With GFN1-xTB (tight binding), we obtain for Sn2Ge3Si3 (space group #6) (remark: without LO-TO splitting) a highest-frequency Γ mode without LO–TO splitting of 407 cm⁻¹.
Calculations on Hf3NbC2N2 (space group #8) with PET-MAD-S 1.6 (machine-learned potential) (remark: without LO-TO splitting) yield a highest-frequency Γ mode without LO–TO splitting of 645 cm⁻¹.
Calculations on Ti3InN4 (space group #221) with DFT (PBE) (remark: without LO-TO splitting) yield a highest-frequency Γ mode without LO–TO splitting of 619 cm⁻¹.
Calculations on PtInAl (space group #216) (+3.6% isotropic strain within the (001) plane) with DFT-LDA (remark: without LO-TO splitting) yield a highest-frequency Γ mode without LO–TO splitting of 254 cm⁻¹.